Simulation summary

Crystal, Symmetry, Theory, Reflectance at 589 nm [%], Refractive index at 589 nm
strontium orthogermanate, No. 139, HSE06+BSE, 11.28, 2.012